Ta₂V₂CN (P3̄m1, #164)
functional: PET-MAD-S 1.6 (machine-learned potential)
single-crystal elastic constant C44: 26.01 GPa
Poisson's ratio (Voigt–Reuss–Hill average): 0.363
v_L (polycrystal): 5.229 km s⁻¹
shear sound speed (polycrystalline): 2.427 km s⁻¹
elastic Debye temperature θ_D: 353.7 K

ordered Mo₁.₅W₁.₅Pt (R32, #155)
functional: SevenNet-l3i5 (machine-learned potential)
single-crystal elastic constant C44: 107.7 GPa
Poisson's ratio (Voigt–Reuss–Hill average): 0.385
v_L (polycrystal): 4.706 km s⁻¹
shear sound speed (polycrystalline): 2.036 km s⁻¹
elastic Debye temperature θ_D: 272.0 K

BaSrSe₂O₆ (R3̄, #148)
functional: MACE-MPA-0+D3(BJ) (machine-learned potential)
single-crystal elastic constant C44: 21.84 GPa
Poisson's ratio (Voigt–Reuss–Hill average): 0.325
v_L (polycrystal): 4.172 km s⁻¹
shear sound speed (polycrystalline): 2.123 km s⁻¹
elastic Debye temperature θ_D: 269.2 K

SrSc₂In₃ (P4/mmm, #123)
functional: PET-MAD-S 1.6 (machine-learned potential)
single-crystal elastic constant C44: 38.65 GPa
Poisson's ratio (Voigt–Reuss–Hill average): 0.363

HfNb₃Ga₂N₂ (P3m1, #156)
functional: SevenNet-0 (machine-learned potential)
single-crystal elastic constant C44: 52.98 GPa
Poisson's ratio (Voigt–Reuss–Hill average): 0.378
v_L (polycrystal): 5.067 km s⁻¹
shear sound speed (polycrystalline): 2.245 km s⁻¹
elastic Debye temperature θ_D: 307.2 K

Cd₂MnI₆ (P3̄1m, #162)
functional: rVV10
single-crystal elastic constant C44: 6.01 GPa
maximum site-projected spin moment: 4.518 μ_B
Poisson's ratio (Voigt–Reuss–Hill average): 0.309

K₂SeO₄ (I4/mmm, #139)
functional: MACE-MPA-0 (machine-learned potential)
single-crystal elastic constant C44: 14.30 GPa
Poisson's ratio (Voigt–Reuss–Hill average): 0.208
v_L (polycrystal): 4.587 km s⁻¹
shear sound speed (polycrystalline): 2.787 km s⁻¹
elastic Debye temperature θ_D: 363.3 K

NaLi₂VO₄ (I4̄2m, #121)
functional: PET-MAD-S 1.6 (machine-learned potential)
single-crystal elastic constant C44: 41.91 GPa
Poisson's ratio (Voigt–Reuss–Hill average): 0.292
v_L (polycrystal): 5.807 km s⁻¹
shear sound speed (polycrystalline): 3.145 km s⁻¹
elastic Debye temperature θ_D: 466.9 K